{"formula": "gaseous FeCp(NH2)", "case": "name: amido(cyclopentadienyl)iron", "xc": "ωB97M-V//ωB97X-D3(BJ)", "spin multiplicity of the lowest electronic state": 5}
{"formula": "gaseous Ru(cyclo[C(CH2CH2)CHCHCHCH])(dmpd)", "case": "dmpd: 2,4-dimethylpentadienyl", "xc": "ωB97M-V//ωB97X-D3(BJ)", "spin multiplicity M of the ground electronic state": 2}